{"formula": "Mn3Ni24Ge5", "sg": "R-3m", "xc": "r2SCAN", "remark": "the magnetic order is undecided", "net magnetic moment [μB per atom]": 0.60}
{"formula": "tetragonal Cs6Te2S", "sg": "I4/mmm", "xc": "r2SCAN+rVV10", "calculated band gap [eV]": 2.02}
{"formula": "Rb2SCl4", "sg": "I4/mmm", "xc": "r2SCAN+rVV10", "volume [Å³ per atom]": 31.3}
{"formula": "tetragonal KCo2N2", "sg": "I4/mcm", "xc": "r2SCAN", "formation energy [eV per atom]": -0.03}
{"formula": "triclinic La3As4", "sg": "P-1", "xc": "r2SCAN+rVV10", "formation energy [eV per atom]": -1.52}
{"formula": "triclinic CrIr2MoO10", "sg": "P1", "xc": "r2SCAN", "density [g/cm³]": 7.67, "cohesive energy [eV/atom]": 5.06, "states at Fermi level [per eV per atom]": 0.372}
{"formula": "monoclinic LaTi3O6", "sg": "P21/c", "xc": "r2SCAN+U", "calculated band gap [eV]": 1.17}
{"formula": "Sr5PtC2S2", "sg": "C2/m", "xc": "r2SCAN", "volume [Å³ per atom]": 28.2}